Within DFT-PBEsol, Al substituting for Ni in Pd5Ni2 (space group I4/mmm) (1 in 10) is found to have a unit-cell parameter a of 2.701 Å, a unit cell dimension c of 25.87 Å, a ⟨d⟩ from the doped site to its 12 NNs of 2.574 Å and a relative change in mean atomic volume of 0.390 %.

Within DFT (r2SCAN), Al substituting for Ge in TiGeN2O (space group Cc) (1 in 6) is found to have a unit-cell parameter a of 9.796 Å, a unit-cell edge length b of 5.986 Å, a unit cell dimension c of 5.267 Å, a ⟨d⟩ from the doped site to its 4 NNs of 1.838 Å and a relative change in mean atomic volume of 0.423 %.

LuAu3 (space group Pmmn) was studied in DFT (r2SCAN), where its unit-cell parameter a equals 4.954 Å, its unit-cell edge length b equals 6.060 Å, its unit cell dimension c equals 5.071 Å, its mass per unit volume equals 16.71 g/cm3, its mean nearest-neighbor separation equals 2.934 Å and its min. internuclear distance equals 2.929 Å.

S substituting for N (S_N) (site 3 of 3) in Ti4VC2N3 (space group R3m) (substituted fraction x = 1/12) was studied in DFT (r2SCAN), where its unit-cell parameter a equals 3.024 Å, its unit cell dimension c equals 37.08 Å, its ⟨d⟩ from the doped site to its 6 NNs equals 2.335 Å and its relative change in mean atomic volume equals 2.830 %.

Within DFT-PBEsol, Pb substituting for Au (next to 9 Au and 3 Sn) in Au5Sn (space group R32) (1 in 20) is found to have a unit-cell parameter a of 5.242 Å, a unit cell dimension c of 14.07 Å, a ⟨d⟩ from the doped site to its 12 NNs of 3.102 Å and a relative change in mean atomic volume of 4.080 %.

Within DFT (r2SCAN), LaCoO3 (space group R-3c) is found to have a unit-cell parameter a of 5.423 Å and a unit cell dimension c of 12.97 Å. Measurements on it find a = 5.433, c = 13.074 Å (rhombohedral perovskite).

Within DFT-PBEsol, La2CoNiN (space group P4/mmm) is found to have a unit-cell parameter a of 5.117 Å, a unit cell dimension c of 3.508 Å, a mass per unit volume of 7.403 g/cm3, a mean nearest-neighbor separation of 2.345 Å and an average distance from La to its 2 nearest neighbors of 2.558 Å.

Within DFT-PBEsol, Nb substituting for Zr (NbZr) in ZrCrNi4 (space group F-43m) (substituted fraction x = 1/4) (remark: not the ground state) is found to have a unit-cell parameter a of 6.677 Å, a ⟨d⟩ from the doped site to its 16 NNs of 2.771 Å and a relative change in mean atomic volume of -1.135 %.